Computed values

With HSE, we obtain for the Si_Hf-P_Si complex in HfSiO4 in #141 (charge-state-specific ground-state geometry) (remark: not checked against measurements) a relaxation volume (charge -1, Fermi level at the valence band top) of 7.6 Å³, a relaxation volume (charge -1, Fermi level at the conduction band bottom) of 3.6 Å³, a slope of the formation energy with tensile biaxial strain in the (001) plane (charge -1, Fermi level at the valence band top) of -166 meV/%, a slope of the formation energy with tensile strain under uniaxial stress along [100] (charge -1, Fermi level at the valence band top, minimum over orientations) of -83 meV/% and a slope of the formation energy with tensile strain under uniaxial stress along [100] (charge -1, Fermi level at the valence band top, maximum over orientations) of -75 meV/%. Calculations on an Au_i center in zircon (ZrSiO4) (in the lowest-energy configuration along its migration path) with GGA-PBEsol (remark: a rival form or path lies close; not checked against measurements) yield a relaxation volume (charge -1, Fermi level at the valence band top) of 14.0 Å³ and a relaxation volume (charge -1, Fermi level at the conduction band bottom) of 9.9 Å³. Calculations on the Zr_Si-Zr_Si complex in low quartz (SiO2) (charge-state-specific ground-state geometry) with HSE (remark: depends on the cell's size; not checked against measurements) yield a relaxation volume (charge +1, Fermi level at the valence band top) of 19.5 Å³ and a relaxation volume (charge +1, Fermi level at the conduction band bottom) of 36.3 Å³. Calculations on the V_O-Hf_Al complex in theta-Al2O3 in #12 (charge-state-specific ground-state geometry) with HSE (remark: not checked against measurements) yield a relaxation volume (charge 0) of 6.7 Å³.